Pt2CuAl [Cmmm] was studied in PET-OMAD-S (machine-learned potential), where its modulus of rigidity (Hill average) equals 77.40 GPa, its Young's modulus (Voigt–Reuss–Hill average) equals 205.5 GPa, its total energy with respect to the P4/mmm structure equals 38.05 meV/atom, its ν$_H$ equals 0.327, its longitudinal wave velocity of the polycrystalline aggregate equals 4.537 km/s and its v$_t$ (polycrystal) equals 2.299 km/s. Ge1 Mg2 N4 Si1 [I$\bar{4}$] was studied in PBEsol, where its static ε$_r$ equals 9.2. Within r²SCAN+D3(BJ), NbSnS2Se2 [P-3m1] is found to have a density of states within about 0.2 eV of the Fermi energy of 0.358 states/eV per atom. AlRhF6 [R-3] (+1.5% uniaxial strain along [1-100]) was studied in vdW-DF-C09, where its calculated energy band gap equals 1.88 eV. Within LDA, HfZrN2O [I4mm] (remark: doubtful) is found to have a m$_h$* (harmonic average over directions) of 0.582 m0. Within r2SCAN, Al4 Ba1 Sr1 [Imm2] is found to have a unit cell dimension a of 4.886 Å, a lattice constant b of 8.191 Å, a unit-cell edge length c of 7.876 Å, a volumetric mass density of 3.507 g/cm³ and a mean distance to the closest neighbouring atom of 2.964 Å. Al4 As1 S3 [I4/mmm] was studied in HSE06, where its heat of formation equals -0.54 eV/atom. Within DD-r²SCANH, S1 Se1 Sr2 [R$\bar{3}$m] is found to have a calculated lowest direct bandgap of 4.415 eV. Al6 As2 N3 P1 [P31m] was studied in PBEsol, where its bulk modulus K equals 108 GPa. AlB2-type ScB2 [P6/mmm] (-1.6% biaxial strain in the (0001) plane) was studied in HSE12s, where its density of states within about 0.2 eV of the Fermi energy equals 0.230 states/eV per atom, its avg. Fermi velocity v$_F$ equals 7.324 10⁵ m/s, its strain energy E$_s$ equals 9.421 meV/atom and its mean in-plane stress σ$_∥$ (positive = tensile) equals -9.831 GPa. Within HSE06, MgCdZn2Te4 [P-4m2] (remark: doubtful: it includes the strain energy of another functional's geometry) is found to have a heat of formation of -0.70 eV/atom. Ba2 F2 Nb2 O1 Se2 [I4/mmm] was studied in GAM, where its calculated energy band gap equals 0.00 eV. Mo1 S4 W1 [P$\bar{6}$m2] ((0001) in-plane biaxial strain of +1.5%) was studied in vdW-DF3-opt2, where its V/N equals 18.2 Å3/atom. Within PBEsol, Ag1 Cu1 Ti8 Zn2 [I4/mmm] is found to have a heat of formation of -0.12 eV/atom. Within LDA, Hf4 In1 Mg1 N2 [P$\bar{6}$m2] (lattice parameters set to MgTi$_4$InN$_2$ values) is found to have a density of states within about 0.2 eV of the Fermi energy of 0.397 states/eV per atom. Al3 In2 P2 Sb3 [R3m] was studied in HSEsol, where its calculated lowest direct bandgap equals 0.263 eV.